Calculated properties

the Ge_2O≡Ge• dangling bond with added SH, near the Al₂O₃/Ge(001) interface (depth 0.8 Å in the Ge, upper (001) face against Al₂O₃, interface 1) was studied in r2SCAN (remark: one site in one model; shallow levels aren't counted; a lower structure may be missing), where its stable charge across the gap of Ge equals 0.00 e.